At the r2SCAN level, an O atom (bonded to 1 In, 1 Ga and 1 Zn; 3.96 Å from the defect) at interstitial H (charge +1; as a hydroxyl; nearest metals Zn at 2.5 Å, In at 2.6 Å, Zn at 2.6 Å, In at 2.8 Å and In at 3.0 Å) in low-density a-InGaZnO4 model with ρ = 4.75 g·cm⁻³ (remark: not checked against measurements; a learned potential made the glass; without the cell's charged background, about 0.2 eV higher per unit of positive charge; with the core hole its sign may differ) shows an O 1s binding energy shift in the initial-state approximation, relative to the O mean in the pristine film of 0.07 eV and an initial-state contribution to the O 1s binding energy shift, referenced to the same atom with no defect present of 0.10 eV.